Calculated properties

compound, case, functional, remark, result
"amorphous silicon nitride with 20 at.% incorporated H (SiN:H, simulated as Si44N62H26)", "one NO molecule, at one cell's bottleneck, centred 1.8 Å from the nearest atom of the undisturbed glass, closest contact O to H 2.03 Å, at the transition state", r2SCAN+rVV10, "the glass is a bond-switching model; bonds of the glass change; the search can miss sites where the gas takes an electron or reacts; for the intact gas, which may also react with the glass; the gas reacts beyond the saddle", "harmonic wavenumber ν̃ of the highest-frequency guest mode in a rigid glass matrix 1810 1/cm; ω_harm of the guest (2nd highest mode, fixed host) 380 1/cm; 3rd largest harmonic wavenumber of the guest species with the host immobilized 320 1/cm; harmonic wavenumber ν̃ of the 4th highest guest mode in a rigid glass matrix 290 1/cm; harmonic wavenumber ν̃ of the 5th highest guest mode in a rigid glass matrix 220 1/cm"
"AlCl3 on the GaN(10-10) surface, terminated by F on the outermost Ga and H on the outermost N, one per atom", "coverage 1.01 per nm², intact", RPBE-D3//r2SCAN+rVV10, "not checked against measurements; counts from the monomer, though the vapour can be largely dimers; at best metastable, as a reacted form is lower in r2SCAN+rVV10", adsorption energy E_ads (negative = exothermic) -1.34 eV